formula & system & method & remark & ε(+1/-1) − E_VBM, a-La₂O₃ [eV] \\
\hline
extra H atom at an interstitial site near the amorphous La₂O₃/amorphous SiO₂ interface & 3.1 Å deep in the a-La₂O₃ layer measured from interface 1, with bonds to 1 La and 1 O when charged +1, and to 3 La when charged -1 & TASK & one site in one model; the same calculation in HSE06 missed its lab check & 2.71 \\